DFT results

monoclinic IrPSb [P2_1/c], biaxially strained by -0.8% in the (001) plane / DD-RSH-CAM / calculated bandgap energy 1.3 eV